Computed values

formula, space group, functional, "mean ε2 over 800–2500 nm (interband only, no Drude term)"
V2Co3B2, "Cmmm, No. 65", r2SCAN meta-GGA, 44
CuSnSb2, "I-42d, No. 122", r²SCAN+rVV10, 13
Cu8Au3, "C2/m, No. 12", r2SCAN meta-GGA, 13
Pd5SiBi, "P4/mmm, No. 123", r2SCAN meta-GGA, 44